Simulation summary

At the ωB97M-V//ωB97X-D3(BJ) level, gaseous SiH2(py) (name: dihydrido(pyridine)silicon) shows a contribution of silicon 3p atomic orbitals to the molecular orbital that loses an electron on vertical ionization of 62 %, a contribution of silicon 3s atomic orbitals to the molecular orbital that loses an electron on vertical ionization of 22 %, a contribution of hydrogen 1s atomic orbitals to the molecular orbital that loses an electron on vertical ionization of 9 %, a contribution of carbon 2p atomic orbitals to the molecular orbital that loses an electron on vertical ionization of 5 % and an RMS radius of the orbital vacated by vertical ionization of 1.8 Å.

According to ωB97M-V//ωB97X-D3(BJ), gaseous Si(OMe)2(OtBu) (name: (tert-butoxo)dimethoxosilicon) has a contribution of silicon 3p atomic orbitals to the molecular orbital that loses an electron on vertical ionization of 30 %, a contribution of oxygen 2p atomic orbitals to the molecular orbital that loses an electron on vertical ionization of 29 %, a contribution of silicon 3s atomic orbitals to the molecular orbital that loses an electron on vertical ionization of 27 %, a contribution of carbon 2p atomic orbitals to the molecular orbital that loses an electron on vertical ionization of 4 %, a proportion of the orbital vacated on vertical ionisation lying outside the occupied shells of the free atoms of 6 % and an RMS radius of the orbital vacated by vertical ionization of 1.7 Å.

According to ωB97M-V//ωB97X-D3(BJ), gaseous AlMe2(SiH3) (name: dimethyl(silyl)aluminium) has a contribution of silicon 3p atomic orbitals to the molecular orbital that loses an electron on vertical ionization of 42 %, a contribution of carbon 2p atomic orbitals to the molecular orbital that loses an electron on vertical ionization of 22 %, a contribution of aluminum 3p atomic orbitals to the molecular orbital that loses an electron on vertical ionization of 14 %, a contribution of hydrogen 1s atomic orbitals to the molecular orbital that loses an electron on vertical ionization of 12 %, a proportion of the orbital vacated on vertical ionisation lying outside the occupied shells of the free atoms of 4 % and an RMS radius of the orbital vacated by vertical ionization of 2.1 Å.

At the ωB97M-V//ωB97X-D3(BJ) level, gaseous SiH(OMe)2 (name: hydridodimethoxosilicon) shows a contribution of silicon 3p atomic orbitals to the molecular orbital that loses an electron on vertical ionization of 44 %, a contribution of oxygen 2p atomic orbitals to the molecular orbital that loses an electron on vertical ionization of 21 %, a contribution of silicon 3s atomic orbitals to the molecular orbital that loses an electron on vertical ionization of 19 %, a contribution of hydrogen 1s atomic orbitals to the molecular orbital that loses an electron on vertical ionization of 10 %, a proportion of the orbital vacated on vertical ionisation lying outside the occupied shells of the free atoms of 5 % and an RMS radius of the orbital vacated by vertical ionization of 1.7 Å.

According to ωB97M-V//ωB97X-D3(BJ), gaseous SiMe2(NMe2) (name: (dimethylamido)dimethylsilicon) has a contribution of silicon 3p atomic orbitals to the molecular orbital that loses an electron on vertical ionization of 48 %, a contribution of nitrogen 2p atomic orbitals to the molecular orbital that loses an electron on vertical ionization of 17 %, a contribution of silicon 3s atomic orbitals to the molecular orbital that loses an electron on vertical ionization of 13 %, a contribution of hydrogen 1s atomic orbitals to the molecular orbital that loses an electron on vertical ionization of 9 %, a contribution of carbon 2p atomic orbitals to the molecular orbital that loses an electron on vertical ionization of 6 % and a proportion of the orbital vacated on vertical ionisation lying outside the occupied shells of the free atoms of 5 %.

According to ωB97M-V//ωB97X-D3(BJ), gaseous SiH2(OSiMe3) (name: dihydrido(trimethylsiloxo)silicon) has a contribution of silicon 3p atomic orbitals to the molecular orbital that loses an electron on vertical ionization of 61 %, a contribution of silicon 3s atomic orbitals to the molecular orbital that loses an electron on vertical ionization of 13 %, a contribution of oxygen 2p atomic orbitals to the molecular orbital that loses an electron on vertical ionization of 12 %, a contribution of hydrogen 1s atomic orbitals to the molecular orbital that loses an electron on vertical ionization of 9 %, a proportion of the orbital vacated on vertical ionisation lying outside the occupied shells of the free atoms of 4 % and an RMS radius of the orbital vacated by vertical ionization of 1.7 Å.

At the ωB97M-V//ωB97X-D3(BJ) level, gaseous Hf(SiMe3)Cl3 (name: trichloro(trimethylsilyl)hafnium) shows a contribution of silicon 3p atomic orbitals to the molecular orbital that loses an electron on vertical ionization of 37 %, a contribution of hafnium 5d atomic orbitals to the molecular orbital that loses an electron on vertical ionization of 25 %, a contribution of carbon 2p atomic orbitals to the molecular orbital that loses an electron on vertical ionization of 11 %, a contribution of hafnium 6s atomic orbitals to the molecular orbital that loses an electron on vertical ionization of 9 %, a contribution of hydrogen 1s atomic orbitals to the molecular orbital that loses an electron on vertical ionization of 7 % and a proportion of the orbital vacated on vertical ionisation lying outside the occupied shells of the free atoms of 6 %.